{"compound": "a-In-Ga-O (cation ratio In:Ga = 1:1)", "system": "O atom (bonded to 2 In and 2 Ga at 1.94 to 2.21 Å) (the lower in coupling of 2 such), defect-free, quenched sample 8", "method": "LAK on r2SCAN geometries", "remark": "such values missed their lab check; a learned potential made the glass", "nuclear quadrupole coupling constant C_Q of ¹⁷O [MHz]": 2.58}
{"compound": "unpassivated AlN(10-10) surface", "system": "etch step *AlCl + HCl(g) → *AlCl-Cl + H (on 1 N), where Cl is shared with Al (HCl splitting its H-Cl bond; once the site has reacted with 1 HCl), 0.93 nm² cell", "method": "RPBE//r2SCAN+rVV10", "remark": "not checked against measurements; a barrierless path may exist; a higher saddle may lie on the way; other bonds change too; the molecule first splits at other atoms; the product isn't quite the equation's; the saddle covers only a later part of the step; the saddle covers only part of the step", "activation energy of the reverse reaction [eV]": 0.06}
{"compound": "surface-bound MoOBr on silicon-terminated Mo5Si3(110)", "method": "detailed balance with unit sticking on r2SCAN+rVV10//rev-vdW-DF2", "remark": "the same calculation in rev-vdW-DF2 missed its lab check on binding energies", "log10 k_des(200 °C) in s⁻¹": -34.0, "log10 k_des(300 °C) in s⁻¹": -24.8, "log10 k_des(400 °C) in s⁻¹": -18.4}
{"compound": "Ir(111)-(2×2) with 0.25 ML of O in fcc sites", "system": "surface Ir atom (bonded to H, O and 9 Ir; 1.2 Å below the adsorbate-free surface's top heavy atom; one of 2 alike) beside reacted SiH3(NMe2) (split into C2H7NSi (on Ir and O), H (on Ir) and OH (with O from the slab, with no bond to the surface)), coverage 0.98 per nm²", "method": "r2SCAN+rVV10", "remark": "other products may be lower", "bond length d(Ir-H) [Å]": 1.91, "bond length d(Ir-O) [Å]": 2.05, "shortest Ir–Ir bond length [Å]": 2.64, "longest Ir-Ir bond distance [Å]": 2.82}
{"compound": "otherwise H-covered Si(001)-2×1 with unrebonded SB steps", "system": "reaction SbH3(g) → SbH2* + H* (dissociative adsorption) at two neighbouring atoms of a step's edge (bare Si and bare Si), 4.73 nm² cell", "method": "r2SCAN+rVV10", "zero-point vibrational energy (ZPVE) correction to the reaction energy of the product relative to the separated reactants [eV]": 0.09}
{"compound": "SiH2Cl_ad on the Si-terminated (112) facet of tetragonal WSi2 in the presence of 9.6 preadsorbed silicon atoms per nm²", "system": "1.24 nm² cell", "method": "rev-vdW-DF2", "remark": "this method missed its lab check on clean surfaces; the surface itself rearranges", "formation energy relative to SiH4(g), HCl(g) and H2(g) [eV]": -1.70, "adsorption energy relative to that on the clean surface (positive = destabilized) [eV]": 0.00}
{"compound": "Si on Ga's site with added H near the interface of Al2O3 on GaN(0001)", "system": "6.1 Å into the GaN from interface 1, the Ga face, (0001), of GaN against Al2O3", "method": "HSE06", "remark": "one site in one model; shallow levels aren't counted; the passivant doesn't stay bonded at the defect", "thermodynamically stable charge state for EF at the GaN valence band maximum [e]": 2, "stable defect charge state at EF = EC of GaN [e]": 0.00}
{"compound": "Mo", "space_group": "Im-3m", "system": "Ru_Mo + C_i defect complex, 108-site supercell", "method": "r2SCAN", "remark": "not checked against measurements; only an order of magnitude, with no vibrational entropy", "equilibrium log₁₀[c_pair/(c1 c2)] in dilute solution at 100 °C (c1 and c2 for unpaired atoms, all concentrations per host atom)": 6.8, "equilibrium log₁₀[c_pair/(c1 c2)] in dilute solution at 400 °C (c1 and c2 for unpaired atoms, all concentrations per host atom)": 3.9}
{"compound": "gas-phase dissociative ionization e⁻ + Mn(EtCp)(OH) → Mn(EtCp) + OH⁺ + 2 e⁻", "method": "B2GP-PLYP-D3(BJ)//ωB97X-D3(BJ)", "remark": "not checked against measurements", "thermochemical reaction threshold ΔE(0 K) [eV]": 17.10}
{"compound": "formation of CrO2(SiClF2)Cl from CrO2Cl2 and SiF2 via gas-phase insertion", "method": "transition-state theory with Eckart tunneling on ωB97M-V//ωB97X-D3(BJ)", "remark": "this method missed its lab check on rates; may be far slower at low pressure", "log10 of the per-collision reaction probability at 100 °C in the high-pressure limit": -7.4, "log10 of the per-collision reaction probability at 200 °C in the high-pressure limit": -6.8, "log10 of the per-collision reaction probability at 300 °C in the high-pressure limit": -6.5, "log10 of the per-collision reaction probability at 400 °C in the high-pressure limit": -6.2}
{"compound": "V_O near the m-HfO2(001)/a-SiO2 interface", "system": "6.0 Å into the amorphous SiO2 from interface 1, total charge 0, reaction: Si-Si + NH3 → Si-NH2 + H-Si", "method": "r2SCAN", "remark": "one path at one site in one model; not checked against measurements", "barrier for the forward reaction [eV]": 1.91, "activation energy of the reverse reaction [eV]": 2.25, "total-energy change from initial to final state [eV]": -0.34}
{"compound": "ordered Sc0.125Al0.875N", "space_group": "Cm", "system": "K interstitial (K_i), an ordered alloy", "method": "HSE06", "remark": "this charge state isn't settled", "nearest-neighbor K-N distance (charge state +1) [Å]": 2.20, "nearest-neighbor K-N distance (charge state -1) [Å]": 2.33}
{"compound": "cluster of 5 platinum atoms on hydroxylated monoclinic HfO2(-111) with terminal and bridging OH densities of 2.3 and 2.3 per nm²", "system": "lowest form found, unreacted with the surface", "method": "r2SCAN+rVV10", "remark": "this method missed its lab check; rests on an intact structure that is metastable against reacting with the surface", "energy cost of dividing into two surface-bound clusters with 3 and 2 atoms [eV]": 2.30}
{"compound": "amorphous 2:3:1 indium-gallium-zinc oxide", "system": "O atom (bonded to 3 In and 1 Zn; 3.09 Å from the defect) at an O vacancy holding two H (charge +2; as one H on metal and a hydroxyl; the missing O was bonded to 1 In and 2 Ga; nearest metals Ga at 1.9 Å, In at 2.1 Å, Ga at 2.5 Å, In at 3.1 Å and Ga at 3.5 Å)", "method": "r2SCAN", "remark": "such values missed their lab check; a learned potential made the glass; the sign means little, as η is near 1", "nuclear quadrupole coupling constant C_Q of ¹⁷O [MHz]": -1.55, "EFG asymmetry parameter η": 0.94}
{"compound": "gaseous MeNO2", "system": "name: nitromethane", "method": "binary-encounter-Bethe (BEB) theory on G0W0 levels//ωB97X-D3(BJ)", "remark": "this method missed its lab check", "maximum total ionisation cross section by electron impact [Å²]": 7.50}
{"compound": "α-cristobalite SiO2(101) with 4.9 single silanols per nm²", "system": "band of the rock of CH3 bonded to Si (mixed with the antisymmetric Si-C stretch of CH3 bonded to Si; the 2nd highest in wavenumber of 3 such; 2 modes per cell) at the reacting site before the step O-SiMe3* + GaMe3 → O-GaMe2* + SiMe4 (earlier: SiMe3(NMe2) binds at O-H and loses NMe2 as HNMe2), 1.6 nm² cell", "method": "rev-vdW-DF2", "remark": "not checked against measurements", "IIR per cell (E ⊥ surface) [km/mol]": 0.2}
{"compound": "reaction Al(N(CH3)2)3* → Al(N(CH3)2)2* + N(CH3)2* on Al/Sc-terminated Al3Sc(111) precovered with 2.5 (Cp) per nm²", "system": "2.03 nm² cell", "method": "RPBE//rev-vdW-DF2", "remark": "the surface itself rearranges", "energy of the activated complex relative to the reactant in the gas phase [eV]": 2.20, "ΔΔE_TS (covered − clean, each vs. gas phase) [eV]": 1.95}
{"compound": "interstitial H near SiO2 on the (0001)/(000-1) faces of 4H-SiC, model 3", "system": "4.9 Å into the 4H-SiC from interface 1, the Si face, (0001), of 4H-SiC against SiO2, bonded to 1 C + 1 Si at charge +1, bonded to 3 Si at charge -1", "method": "HSE06", "remark": "one site in one model; a metastable level; this method missed its lab check; includes rebonding", "optical transition level for charge 0 → +1 above EV of 4H-SiC [eV]": -0.19, "ionic relaxation energy in charge state +1 after a vertical transition from charge state 0 [eV]": 2.62, "configuration coordinate displacement ΔQ for the +1/0 transition [amu^½ Å]": 2.2}
{"compound": "ZnS", "space_group": "F-43m", "system": "P on S's site at the S core of the 30° Shockley partial, Burgers vector 1/6⟨112⟩, line along ⟨110⟩, glide plane (111), core structure: glide set, unreconstructed, one defect per 15.2 Å of line", "method": "r2SCAN", "remark": "this method missed its lab check in Si", "segregation energy to the dislocation for charge state 0, sign chosen so that positive means attraction [eV]": 0.63}
{"compound": "Y2O3(s)", "space_group": "Ia-3", "system": "etch reaction 1/2 Y2O3(s) + 3 HCl(g) + 2 N2H4(g) → YCl3(N2H4)2(g) + 1.5 H2O(g)", "method": "HSE06-D3(BJ)//r2SCAN+rVV10", "remark": "only r2SCAN+rVV10 has a lab check's verdict", "overall ΔE per removed atom [eV]": -1.62}
{"compound": "reaction AlH3(N(CH3)3)* → AlH2(N(CH3)3)* + H* on Al-terminated θ-CuAl2(001) precovered with 1.1 iPr-amd per nm²", "system": "1.83 nm² cell, iPr-amd: N,N'-diisopropylacetamidinate", "method": "optB88-vdW//rev-vdW-DF2", "remark": "the same calculation in rev-vdW-DF2 missed its lab check on clean surfaces' barriers; the saddle is mainly another motion than the bond's breaking; the clean surface's cell may differ in width", "ΔΔE_TS (covered − clean, each vs. gas phase) [eV]": 0.23}
{"compound": "a-In-Zn-O (cation ratio In:Zn = 1:2)", "system": "O atom (bonded to 1 In and 3 Zn; 3.47 Å from the defect) at interstitial H (charge -1; as H on metal; nearest metals Zn at 1.6 Å, In at 2.2 Å, Zn at 2.4 Å, Zn at 3.1 Å and In at 3.3 Å)", "method": "LAK on r2SCAN geometries", "remark": "such values missed their lab check; a learned potential made the glass; usually not the lowest form at this charge", "nuclear quadrupole coupling constant C_Q of ¹⁷O [MHz]": 2.22}
{"compound": "rutile O2Ti", "system": "substitutional Pd impurity at the Ti site (Pd_Ti), net spin 2 μB at charge +2 and 1 μB at charge +1", "method": "HSE06", "remark": "the same atoms are lower as another defect; depends on the cell's size; from an extrapolated curve; such barriers missed their lab check, and real ones can be far lower", "electron capture barrier Eb (classical, CCD, initial charge state q = +2) [eV]": 1.48, "Eb (Marcus), electron capture, q = +2 [eV]": 1.06}
{"compound": "gas-phase ligand-exchange reaction ReF6 + SiCl4 → ReClF5 + SiCl3F", "method": "PW6B95-D3(BJ)//ωB97X-D3(BJ)", "remark": "not checked against measurements; strong spin-orbit coupling is left out", "ΔH‡(298 K) relative to separated reactants on the doublet surface [kJ/mol]": 112.0}
{"compound": "bare Rh(111) surface", "system": "O atom (bonded to Mo) of intact adsorbed MoOCl4, coverage 1.01 per nm²", "method": "r2SCAN+rVV10", "remark": "at best metastable, as a reacted form is lower", "bond length d(O-Mo) [Å]": 1.67, "height above the topmost non-hydrogen atom of the adsorbate-free surface [Å]": 4.3}
{"compound": "CdTe", "system": "substitutional Cu impurity at the Cd site (Cu_Cd), net spin 1 μB at charge 0 and 0 μB at charge -1", "method": "HISS + one-dimensional multiphonon theory with HSE06 coupling", "remark": "from an extrapolated curve; near or past the s-wave limit, so it only shows fast capture; such values missed their lab check badly, and real capture can be far faster", "hole capture cross-section σp at room temperature via direct multiphonon emission, defect charge q = -1 before capture [cm²]": 2.8e-13}
{"compound": "GeO2 glass", "system": "one H2O molecule", "method": "r2SCAN on r2SCAN+rVV10 geometries", "remark": "not checked against measurements; a learned potential made the glass; in some cells what the saddle joins is unconfirmed, or one of the path's saddles is unconfirmed, so the barrier may be too low, or a lower path may be missing, or the gas only turns or shifts at the saddle", "median activation energy of permeability for 5 model cells (peak of the lowest-barrier path across the glass, gas-phase reference) [eV]": 0.02, "overall diffusion barrier along the optimal minimum-energy path (MEP) through the glass, referenced to the lowest-energy site (5-cell median) [eV]": 0.76}
{"compound": "monoclinic O2Zr", "space_group": "P2_1/c", "system": "substitutional C impurity at the O site (C_O), on the O site with 3 Zr neighbours at a mean 2.09 Å, net spin 1 μB at charge +5 and 0 μB at charge +4, in a metastable form at charge +5", "method": "HSE06", "remark": "it has rearranged away from the named sites; one charge is never the lowest (negative U); the host also self-traps holes; such energies were too low in their lab check", "E_abs for hole photoemission to the valence band from q = +5 (vertical) [eV]": 3.18}
{"compound": "α-Al2O3", "space_group": "R-3c", "system": "F on O's site next to Zr on Al's site, charge +1, spin 1/2, about C1 symmetry, nucleus: Zr with 5 O at 1.99 to 2.16 Å and 1 F at 2.12 Å, part of the defect and with the most spin", "method": "r2SCAN on HSE06 geometries", "remark": "hardly checked against measurements for such a metal; the orbital term is left out, and may be large; the isotropic part lacks core polarization; in a test radical the isotropic part was over 25% off the all-electron value", "Zr-91 spin-dipolar hyperfine constant A_dip (A∥ = A_iso + 2A_dip) [MHz]": 23.3}
{"compound": "β-Ga2O3", "space_group": "C2/m", "system": "substitutional Au impurity at the Ga site (Au_Ga), charge +1, spin 1/2, on the Ga site with 6 O at a mean 2.00 Å, about C1 symmetry, nucleus: O with 3 Ga at 1.92 to 2.15 Å and 1 Au at 2.03 Å, 2.03 Å from the atom with the most spin", "method": "HSE06", "p-projected spin magnetization within the atom's PAW sphere [electrons]": 0.025}
{"compound": "the reaction TiCl4* → TiCl3* + Cl* on Si-terminated C54-TiSi2(111) precovered with 17.6 H per nm²", "system": "1.36 nm² cell", "method": "r2SCAN+rVV10//rev-vdW-DF2", "remark": "the same calculation in rev-vdW-DF2 missed its lab check on clean surfaces' barriers; the surface itself rearranges; the layer has a lower arrangement that the search missed; the barrier may be too high, as the path starts above the reactants' lowest state; the search may have missed a lower arrangement of the layer; may include a further rebuilding of the surface", "activation energy (Ea) relative to the adsorbed reactant state [eV]": 0.75}
{"compound": "a bilayer of H-WSeTe (Se-W-Te from the bottom) in AbA CbC stacking", "system": "sites lettered from the bottom, anions in capitals", "method": "optB86b-vdW", "remark": "not checked against measurements; sensitive to the choice of valence shells", "relative energy with respect to AbA BaB stacking [meV per unit cell]": 34.39, "vertical distance between the nearest atomic planes of adjacent layers [Å]": 3.455}